## tetragonal In4BP5 (space group I-4m2, no. 119)
HSE06 hybrid DFT results
calculated VBM–CBM gap: 0.96 eV

## SnBiSe3 (space group R-3), +0.8% biaxial strain in the (0001) plane
PBEsol+D3 results
calculated VBM–CBM gap: 0.00 eV

## rhombohedral BaPbPCl (space group R3m, no. 160)
DFT-LDA results
calculated VBM–CBM gap: 1.26 eV

## monoclinic Sb7O5F11 (space group C2, no. 5), P = 5 GPa
GW (G₀W₀@HSE06) results
calculated VBM–CBM gap: 5.78 eV

## LiIn2Te3I (space group Cm)
DFT-LDA results
calculated VBM–CBM gap: 1.08 eV

## rhombohedral PbIn2SnO6 (space group R-3, no. 148)
DSH results
calculated VBM–CBM gap: 3.85 eV

## hexagonal niobium ditelluride (space group P-6m2, no. 187), -2% [1-100] uniaxial strain
HISS results
calculated VBM–CBM gap: 0.00 eV
experimental value: unstrained NbTe2 (phase not stated): band gap 0 eV (metallic, no gap)

## tetragonal Ag2PbSiO4 (space group I-4, no. 82)
HSE06 hybrid DFT results
calculated VBM–CBM gap: 2.64 eV

## fcc argon (space group Fm-3m, no. 225), P = 8 GPa
rMGGAC results
calculated VBM–CBM gap: 11.37 eV
experimental value: Ar (fcc, Fm-3m) at ambient pressure: band gap 14.2 eV

## tetragonal Ca2Li2STeF2 (space group P4mm, no. 99)
rev-vdW-DF2 results
calculated VBM–CBM gap: 1.90 eV

## monoclinic Ta5S8 (space group C2/m, no. 12)
rev-vdW-DF2 results
calculated VBM–CBM gap: 0.00 eV

## monoclinic Sr3CaHg4O8 (space group Pm, no. 6)
HSE06 hybrid DFT results
calculated VBM–CBM gap: 1.52 eV